[r2SCAN+U] Rb(UO2)2(C2O4)2(OH)·2H2O (P21/m): electron density-of-states effective mass = 45 mₑ, effective density of states in the conduction band at 300 K = 7.6e+21 per cm³, ΔE to next CB = 0.00 eV, mh = 3.8 mₑ, density of states effective mass of holes = 8.3 mₑ, Nv at 300 K = 6e+20 per cm³
[DFT (r2SCAN)] KAmNb4O12 (Amm2): electron density-of-states effective mass = 6.8 mₑ, effective density of states in the conduction band at 300 K = 4.4e+20 per cm³, gap to the next-higher conduction band in the same spin channel = 0.62 eV, E_CBM(opposite spin) − E_CBM = 0.63 eV, mh = 4.6 mₑ, density of states effective mass of holes = 5.3 mₑ
[DFT (r2SCAN)] K2Pt(H2O2)(CN)4 (C2/c): electron density-of-states effective mass = 1.6 mₑ, effective density of states in the conduction band at 300 K = 4.9e+19 per cm³, ΔE to next CB = 2.31 eV, mh = 0.53 mₑ, density of states effective mass of holes = 4.3 mₑ, Nv at 300 K = 2.3e+20 per cm³
[r2SCAN+rVV10] Ba3AgNbS6 (R-3c): electron density-of-states effective mass = 1.5 mₑ, effective density of states in the conduction band at 300 K = 4.6e+19 per cm³, ΔE to next CB = 0.00 eV, mh = 1.9 mₑ, density of states effective mass of holes = 5.7 mₑ, Nv at 300 K = 3.4e+20 per cm³